N on O's site with added F near the interface of amorphous Al2O3 on amorphous InGaZnO4, 6.5 Å into the amorphous InGaZnO4 from interface 1 by r2SCAN (remark: one site in one model; not checked against measurements) -> binding energy (positive if bound) relative to a free F atom (charge -1 before and after) 2.88 eV, binding energy (positive if bound) relative to a free F atom (Fermi level at the CBM of amorphous InGaZnO4) 3.32 eV
missing O atom with F added, near the boundary of amorphous SiO2 on amorphous InGaZnO4, 3.1 Å into the a-InGaZnO4 from interface 2 by HSE06 (remark: one site in one model; a lower structure may be missing; not checked against measurements) -> binding energy (positive if bound) relative to a free F atom (Fermi level at the VBM of amorphous InGaZnO4) 3.04 eV, binding energy (positive if bound) relative to a free F atom (Fermi level at mid-gap of amorphous InGaZnO4) 4.35 eV
missing O atom with F added, near the boundary of amorphous Al2O3 on amorphous InGaZn4O7, 1.0 Å into the a-InGaZn4O7 from interface 1 by HSE06 (remark: one site in one model; not checked against measurements) -> binding energy (positive if bound) relative to a free F atom (charge +1 before and after) 6.27 eV
missing O atom with F added, near the boundary of amorphous HfO2 on amorphous InGa3Zn2O8, 1.0 Å into the a-HfO2 from interface 1 by HISS (remark: one site in one model; includes a wider rearrangement of the stack; not checked against measurements) -> binding energy (positive if bound) relative to a free F atom (charge +1 before and after) 7.17 eV